cubic Y$_{2}$O$_{3}$, Si–Si complex ($\mathrm{Si_{Y}}$–$\mathrm{Si_{Y}}$), charge +2, C1 symmetry, local vibrational mode: the highest of 8 by r²SCAN → share of the mode's kinetic energy (on an O 1.66 Å from the defect's Si, the higher in share of 2 such) 0.46, share of the mode's kinetic energy (on one of the defect's two Si) 0.23, share of the mode's kinetic energy (on the other of the defect's two Si) 0.11, share of the mode's kinetic energy (on an O 1.66 Å from the defect's Si, the lower in share of 2 such) 0.10, share of the mode's kinetic energy (on an O 1.69 Å from the defect's Si) 0.03, angle of the motion from a ⟨111⟩ direction (for one of the defect's two Si) 27 degrees
α-quartz GeO2 (space group P3121), Si on Ge's site, charge 0, C2 symmetry, local vibrational mode: the 3rd highest of 10 by r²SCAN (remark: may lie within the host's longitudinal optical band) → share of the mode's kinetic energy (on an O 1.62 Å from the defect's Si, the higher in share of 2 such) 0.30, share of the mode's kinetic energy (on an O 1.63 Å from the defect's Si) 0.24, share of the mode's kinetic energy (on the defect's Si) 0.20, share of the mode's kinetic energy (on an O 1.62 Å from the defect's Si, the lower in share of 2 such) 0.08
zinc-blende AlAs, O–O complex ($\mathrm{O_{As}}$–$\mathrm{O_{As}}$), charge +2, C2v symmetry, local vibrational mode: the 10th highest of 10 found about its light atoms, in a phonon gap by r²SCAN (remark: further local modes may be missing) → share of the mode's kinetic energy (on an Al 1.94 Å from the defect's O, the 4th highest in share of 4 such) 0.05, share of the mode's kinetic energy (on a nearby As) 0.03
MgO (space group Fm-3m), B on Mg's site next to Li on Mg's site, charge 0, Cs symmetry, local vibrational mode: the 4th highest of 4 by r²SCAN → share of the mode's kinetic energy (on the defect's B) 0.56, share of the mode's kinetic energy (on an O 1.43 Å from the defect's B) 0.10, share of the mode's kinetic energy (on an O 1.40 Å from the defect's B, the higher in share of 2 such) 0.07, share of the mode's kinetic energy (on an O 1.40 Å from the defect's B, the lower in share of 2 such) 0.07, angle of the motion from a ⟨111⟩ direction (for the defect's B) 1 degrees
molybdenite (MoS$_{2}$) (space group P6$_{3}$/mmc), vacancy–N complex ($\mathrm{V_{S}}$–$\mathrm{N_{S}}$), 2H polytype, at the measured lattice, charge 0, Cs but nearly C3v symmetry, local vibrational mode: the 3rd highest of 3 by r²SCAN (remark: may lie within the host's longitudinal optical band) → share of the mode's kinetic energy (on the defect's N) 0.51, share of the mode's kinetic energy (on a Mo 1.93 Å from the defect's N, the highest in share of 3 such) 0.10, share of the mode's kinetic energy (on a Mo 1.93 Å from the defect's N, the 2nd highest in share of 3 such) 0.09, share of the mode's kinetic energy (on a Mo 1.93 Å from the defect's N, the 3rd highest in share of 3 such) 0.08, angle of the motion from the c axis (for the defect's N) 4 degrees
wurtzite GaN (space group P63mc), Li on Ga's site next to Si on Ga's site, charge 0, Cs symmetry, local vibrational mode: the 4th highest of 11, mainly a stretch of N-Si by r²SCAN (remark: may lie within the host's longitudinal optical band) → share of the mode's kinetic energy (on an N 1.79 Å from the defect's Si, the highest in share of 3 such) 0.37, share of the mode's kinetic energy (on the defect's Si) 0.18, share of the mode's kinetic energy (on an N 1.97 Å from the defect's Li, the higher in share of 2 such) 0.06, share of the mode's kinetic energy (on an N 1.97 Å from the defect's Li, the lower in share of 2 such) 0.04, share of the mode's kinetic energy (on an N 1.79 Å from the defect's Si, the 2nd highest in share of 3 such) 0.04, share of the mode's kinetic energy (on an N 1.79 Å from the defect's Si, the 3rd highest in share of 3 such) 0.02
rutile SnO$_{2}$, N–In complex ($\mathrm{N_{O}}$–$\mathrm{In_{Sn}}$), charge +3, C1 symmetry, local vibrational mode: the 2nd highest of 2 found about its light atoms, an asymmetric O-N-O stretch by r²SCAN → share of the mode's kinetic energy (on the defect's N) 0.55, share of the mode's kinetic energy (on an O 1.38 Å from the defect's N) 0.21, share of the mode's kinetic energy (on an O 1.35 Å from the defect's N) 0.10, angle of the motion from the c axis (for the defect's N) 41 degrees
bixbyite In$_{2}$O$_{3}$, N–Al complex ($\mathrm{N_{O}}$–$\mathrm{Al_{In}}$), charge +2, C1 symmetry, local vibrational mode: the highest of 3 found about its light atoms, mainly a stretch of O-N by r²SCAN → share of the mode's kinetic energy (on the defect's N) 0.52, share of the mode's kinetic energy (on an O 1.38 Å from the defect's N) 0.47, angle of the motion from a ⟨111⟩ direction (for the defect's N) 14 degrees
2H-WSe$_{2}$, H–Ta complex ($\mathrm{H_{i}}$–$\mathrm{Ta_{W}}$), 2H polytype, at the measured lattice, charge 0, C2v symmetry, local vibrational mode: the 3rd highest of 3 by r²SCAN → share of the mode's kinetic energy (on the defect's H) 0.99, angle of the motion from the c axis (for the defect's H) 0 degrees
ordered Hf$_{0.5}$Zr$_{0.5}$O$_{2}$ (space group Pc), O–O complex ($\mathrm{O_{i}}$–$\mathrm{O_{i}}$), polar orthorhombic phase, Hf and Zr in alternate (001) planes, charge +2, at a 3-fold site of O, C1 symmetry, local vibrational mode: the 3rd highest of 3, mainly a stretch of O-O by r²SCAN (remark: the structure may be metastable in r2SCAN) → share of the mode's kinetic energy (on an O 1.48 Å from the defect's O) 0.48, share of the mode's kinetic energy (on the O with the 3rd shortest nearest-neighbour distance of the defect's 3) 0.47
diamond (C), native C interstitial ($\mathrm{C_{i}}$), charge -1, D2 but nearly D2d symmetry, local vibrational mode: the highest of 2, mainly a stretch of C-C by r²SCAN → share of the mode's kinetic energy (on the defect's C) 0.52, share of the mode's kinetic energy (on a C 1.29 Å from the defect's C) 0.46, angle of the motion from a ⟨100⟩ direction (for the defect's C) 2 degrees
baddeleyite (ZrO$_{2}$), Ga–C complex ($\mathrm{Ga_{Zr}}$–$\mathrm{C_{O}}$), charge +2, at a 3-fold site of O, C1 symmetry, local vibrational mode: the 2nd highest of 2, mainly a stretch of O-C by r²SCAN → share of the mode's kinetic energy (on the defect's C) 0.63, share of the mode's kinetic energy (on an O 1.34 Å from the defect's C, the higher in share of 2 such) 0.28, share of the mode's kinetic energy (on an O 1.34 Å from the defect's C, the lower in share of 2 such) 0.07
HfSiO4 (space group I41/amd), Si on Hf's site next to Si on Hf's site, charge +2, C1 symmetry, local vibrational mode: the 2nd highest of 4 found about its light atoms, in a phonon gap by r²SCAN (remark: further local modes may be missing) → share of the mode's kinetic energy (on an O 1.60 Å from the defect's Si, the lower in share of 2 such) 0.04
alpha-SnO (space group P4/nmm), H–H complex ($\mathrm{H_{i}}$–$\mathrm{H_{i}}$), charge +2, C1 symmetry, local vibrational mode: the 4th highest of 6, a bend or wag of H across its bond to O by r²SCAN (remark: the structure may be metastable in r2SCAN) → share of the mode's kinetic energy (on the defect's H with the shorter distance to its nearest O) 0.96, share of the mode's kinetic energy (on an O 0.98 Å from the defect's H) 0.03, angle of the motion from the c axis (for the defect's H with the shorter distance to its nearest O) 58 degrees
3C-SiC, C–C complex ($\mathrm{C_{Si}}$–$\mathrm{C_{Si}}$), 3C polytype, charge +2, Cs symmetry, local vibrational mode: the 6th highest of 6, mostly of atoms other than the defect's C and C, in a phonon gap by r²SCAN (remark: the structure may be metastable in r2SCAN) → share of the mode's kinetic energy (on a C 1.48 Å from the defect's C) 0.20, share of the mode's kinetic energy (on a nearby C, the higher in share of 2 such) 0.15, share of the mode's kinetic energy (on a nearby C, the lower in share of 2 such) 0.15, share of the mode's kinetic energy (on a C 1.61 Å from the defect's C, the higher in share of 2 such) 0.14, share of the mode's kinetic energy (on a C 1.61 Å from the defect's C, the lower in share of 2 such) 0.14
zinc-blende InP (space group F-43m), B on In's site next to interstitial H, charge +1, C3v symmetry, local vibrational mode: the 9th highest of 10, mostly of atoms other than the defect's H and B, in a phonon gap by r²SCAN → share of the mode's kinetic energy (on a P 1.42 Å from the defect's H) 0.63, share of the mode's kinetic energy (on a nearby In, the highest in share of 3 such) 0.07, share of the mode's kinetic energy (on a nearby In, the 2nd highest in share of 3 such) 0.07, share of the mode's kinetic energy (on a nearby In, the 3rd highest in share of 3 such) 0.06, share of the mode's kinetic energy (on a P 1.97 Å from the defect's B, the highest in share of 3 such) 0.02, share of the mode's kinetic energy (on a P 1.97 Å from the defect's B, the 2nd highest in share of 3 such) 0.02